According to DFT-LDA, Ge at the N position in orthorhombic Na₅MoNO₄ (Cmcm, #63) (1 in 4) (remark: doubtful: the moment doesn't fit the electron count, so bands are partly filled on this k-mesh) has a net spin magnetisation per cell of 0.895 μ_B and a largest on-site spin moment of 0.563 μ_B.

At the r²SCAN level, Re at the Mg position in chalcopyrite MgSiAs₂ (1 in 16) shows a net spin magnetisation per cell of 1 μ_B and a largest on-site spin moment of 0.455 μ_B.

At the r²SCAN level, Ta at the Zr position in tetragonal BaZrO₃ (I4/mcm, #140) (1 in 8) (remark: doubtful) shows a net spin magnetisation per cell of 0.258 μ_B and a largest on-site spin moment of 0.040 μ_B.

At the r²SCAN+rVV10 level, Ta substituting for Cu in delafossite ScCuO2 (R-3m) (1 in 7) shows a net spin magnetisation per cell of 2 μ_B and a largest on-site spin moment of 0.542 μ_B.